Computed values

compound	symmetry	system	functional	remark	result	measured
ordered CdS0.8Se0.2	Cm	-	DFT-PBEsol	-	directionally averaged hole effective mass (harmonic mean) 0.249 m_0	-
indium aluminum gallium arsenide InAlGaAs3	Cm	-	DFT-PBE	doubtful: the gap is so narrow that the bands may be inverted	directionally averaged hole effective mass (harmonic mean) 0.077 m_0	-
SnSi2GeO8	P1	-	DFT-r2SCAN	doubtful	directionally averaged hole effective mass (harmonic mean) 3.286 m_0	-
sodium lead oxide Na2PbO2	C2/c	-	DFT-r2SCAN	doubtful	directionally averaged hole effective mass (harmonic mean) 5.501 m_0	-
thallium gallium selenide TlGaSe2	I222	under uniaxial strain of +3% in the [010] direction	DFT-PBE	-	directionally averaged hole effective mass (harmonic mean) 0.569 m_0; E(ε) − E(0) 1.874 meV per atom; uniaxial stress (tension positive) 0.739 GPa	-
yttrium scandium indium nitride YScInN3	Imm2	-	optB88-vdW	doubtful	directionally averaged hole effective mass (harmonic mean) 0.632 m_0	-
GaB3N4	C2/m	-	r2SCAN+D3(BJ)	-	directionally averaged hole effective mass (harmonic mean) 0.793 m_0	-
Ge2Si3	R3m	-	DFT-PBEsol	-	directionally averaged hole effective mass (harmonic mean) 0.148 m_0	-
Y3Si6N11	P4bm	(001) in-plane biaxial strain of +3%	GFN1-xTB (tight binding)	doubtful	directionally averaged hole effective mass (harmonic mean) 4.251 m_0	-
VIn2PO8	Amm2	(001) in-plane biaxial strain of +2.4%	DFT-r2SCAN	-	directionally averaged hole effective mass (harmonic mean) 1.635 m_0; E(ε) − E(0) 8.894 meV per atom; mean in-plane stress σ_∥ (positive = tensile) 4.771 GPa	-
barium zirconium titanium oxide Ba2ZrTiO6	Fm-3m	under uniaxial strain of -1.5% in the [110] direction	DFT (LDA)	doubtful	directionally averaged hole effective mass (harmonic mean) 1.161 m_0	-
titanium oxide TiO2	P6222	(10-10) in-plane biaxial strain of -1%	optB88-vdW	doubtful	directionally averaged hole effective mass (harmonic mean) 1.719 m_0	unstrained TiO2 (anatase, I41/amd): hole mass 0.8 m_e
KBiTi2O6	Amm2	-	DFT-PBEsol	-	directionally averaged hole effective mass (harmonic mean) 1.536 m_0	-
SiO2	P6222	[0001]–[11-20] shear strain: +1.2%	vdW-DF2	doubtful	directionally averaged hole effective mass (harmonic mean) 2.463 m_0	-
Sc3Al2N5	Immm	+0.5% biaxial strain in the (001) plane	DFT-PBEsol	-	directionally averaged hole effective mass (harmonic mean) 0.394 m_0; E(ε) − E(0) 0.772 meV per atom; mean in-plane stress σ_∥ (positive = tensile) 2.548 GPa	-
CdZn4Se5	R3m	-1.5% biaxial strain in the (0001) plane, other dimensions held	WC	-	directionally averaged hole effective mass (harmonic mean) 0.332 m_0	-